Computed values

formula, case, method, remark, result
Pca21-phase Hf0.5Zr0.5O2 doped with 6.25% Gd and 3.12% Ce (cation-site basis) and containing 1.56% compensating O vacancies (O-site basis), "stress-free, Zr15Hf14Gd2CeO63 SQS supercell, one configuration", HSE06, not checked against measurements; 4f levels left out, calculated VBM–CBM gap (counting any defect levels) 3.77 eV
"GaN (wurtzite), Zn content 16.7% and Si content 16.7% of cation sites", "zero stress, single Ga32Zn8Si8N48 SQS, lowest-energy unconstrained switching path found, 48 f.u. reversed", HSE06 on r2SCAN+rVV10 geometries, -, calculated VBM–CBM gap (at the transition state) 2.67 eV